Computed values

At the r²SCAN level, tungsten on a rhenium site at an I2-type (0001) stacking fault in rhenium (P6_3/mmc, hexagonal) (remark: this method missed its lab check) shows a change in fault energy per 1% of sites, estimated for a dilute random solid solution of -15.7 mJ/m².